| crystal | system | method | shortest nonbonded distance from H of the adsorbed species to Se of the substrate surface [Å] |
|---|---|---|---|
| acetylacetone (enol) adsorbed on a free monolayer of MoSe2 | molecular adsorbate, areal density 0.66 nm⁻² | r2SCAN+rVV10 | 2.99 |